{"formula": "α-cristobalite SiO2(101) surface with 4.9 single silanol groups per nm²", "case": "C atom (in a molecule with no bond to the surface; bonded to 3 H and Si; one of 3 alike) of intact adsorbed trimethyl(pyrrolidino)silane, coverage 0.61 × 10¹⁴ cm⁻²", "xc": "HSE06 ΔSCF on r2SCAN+rVV10 geometries", "remark": "its lab check passed, but had no case like this", "C 1s XPS binding energy referred to the vacuum level of the surface before adsorption and calibrated to a single measured peak [eV]": 289.64}
{"formula": "bare Ru(0001) slab", "case": "C atom (bonded to 3 H and C; one of 3 alike) of intact adsorbed tBuCOOH, coverage 0.99 × 10¹⁴ cm⁻²", "xc": "r2SCAN ΔSCF on r2SCAN+rVV10 geometries", "remark": "its lab check passed, but had no case like this; the hole is probably overscreened in this small cell; a charge-transfer final state, so the main line may lie higher", "carbon 1s electron binding energy below the Fermi level after calibration against a single experimental peak [eV]": 285.66}
{"formula": "OH-terminated amorphous HfO2 (6.7 OH nm⁻²)", "case": "C atom (bonded to 2 H, O and C) of intact adsorbed BuOH, coverage 0.84 × 10¹⁴ cm⁻²", "xc": "HSE06 ΔSCF on r2SCAN+rVV10 geometries", "remark": "its lab check passed, but had no case like this; one small patch, and a learned potential made the glass", "C 1s XPS binding energy referred to the vacuum level of the surface before adsorption and calibrated to a single measured peak [eV]": 291.43}
{"formula": "Mo(110)-(2×1)-O (θ = 1/2, 3-fold hollow sites)", "case": "C atom (bonded to 3 H and C; C-C 1.52 Å; one of 2 alike) of intact adsorbed GaEt3, coverage 0.89 × 10¹⁴ cm⁻²", "xc": "RPBE ΔSCF on r2SCAN+rVV10 geometries", "remark": "its lab check passed, but had no case like this; at best metastable, as a reacted form is lower", "carbon 1s electron binding energy below the Fermi level after calibration against a single experimental peak [eV]": 283.83}
{"formula": "H-terminated Si(100)-(2×1) (one H per dimer atom)", "case": "C atom (in C7H7O; bonded to 3 C) of reacted benzaldehyde (turned into C7H7O (with H from the slab, on Si)), coverage 0.85 × 10¹⁴ cm⁻²", "xc": "r2SCAN ΔSCF on r2SCAN+rVV10 geometries", "remark": "its lab check passed, but had no case like this; other products may be lower", "C 1s XPS binding energy referred to the vacuum level of the surface before adsorption and calibrated to a single measured peak [eV]": 289.34}
{"formula": "hydroxylated α-Al2O3(0001) termination with 15.3 μ-OH/nm²", "case": "C atom (bonded to 3 H and O; one of 4 alike) of intact adsorbed Sn(OMe)4, coverage 0.73 × 10¹⁴ cm⁻²", "xc": "HSE06 ΔSCF on r2SCAN+rVV10 geometries", "remark": "its lab check passed, but had no case like this", "C 1s XPS binding energy referred to the vacuum level of the surface before adsorption and calibrated to a single measured peak [eV]": 290.57}
{"formula": "clean C54 TiSi2(001) surface", "case": "C atom (in C2H6In; bonded to 3 H and In) of reacted InMe3 (split into C2H6In (on Si and Ti) and CH3 (on Si)), coverage 0.64 × 10¹⁴ cm⁻²", "xc": "r2SCAN ΔSCF on r2SCAN+rVV10 geometries", "remark": "its lab check passed, but had no case like this; the thin slab distorts; the surface is metastable, as it has a lower form; other products may be lower", "carbon 1s electron binding energy below the Fermi level after calibration against a single experimental peak [eV]": 284.12}